First-principles data

inward diffusion of F at the Al-terminated θ-CuAl2(001) surface (the most weakly bound atom of an adsorbed layer of 5.5 F atoms/nm² (4 per cell), with the others left on the surface, from its most stable site on the surface to that up to 2.15 Å deep) was studied in rev-vdW-DF2 (remark: not checked against measurements; the saddle leads to a state with another adatom moved), where its rate prefactor (300 °C) equals 2.6e+12 s⁻¹.